When CaSO4 (space group F-43m) is calculated with hybrid DFT (HSE06), the calculated smallest direct gap is 6.636 eV.